First-principles data

TiPd3 (I4/mmm) / DFT (r2SCAN) / crystallographic density D_x: 10.19 g/cc / energy relative to the most stable decomposition products: 38 meV atom⁻¹ / density of states at the Fermi level: 0.43 per eV per atom
Mg2AuZn3 (P63/mmc) / r2SCAN, from the optical spectrum / conduction-electron plasma energy: 6.07 eV
cassiterite (tin dioxide) / r2SCAN+rVV10 with independent particles and HSE06's gap / IPA optical dielectric constant: 3.74 / Abbe value: 32.2 / variation of the optical absorption onset with polarisation: 0.67 eV / photovoltaic efficiency limit for an absorber thickness of 500 nm: 0.5 % / α at λ = 589 nm: 0.00 per μm [experiment: electronic permittivity = 3.9 (rutile)]
YOBr (R-3m), temperature: 300 / r2SCAN+rVV10 / largest principal value of the lattice thermal conductivity tensor at 300 K from r²SCAN with van der Waals interactions: 15.5 W/(m K) / average lattice thermal conductivity κ_L at 300 K without isotope scattering (Boltzmann transport equation, r2SCAN): 10.98 W/(m K) / Γ_4ph/Γ_total of heat-carrying phonons at 300 K (r2SCAN, BTE): 5 % / phonon mean free path at which the normalized cumulative κ_L reaches 0.5 (BTE with r2SCAN, T = 300 K): 58.1 nm